First-principles data

According to a learned potential (on structures that it relaxed and DFT didn't), WTa3 (space group Immm) (ion: Ta, by: vacancy, directions: 1) has a Ta vacancy migration barrier along the lowest-energy path (machine-learning potential) of 1.09 eV.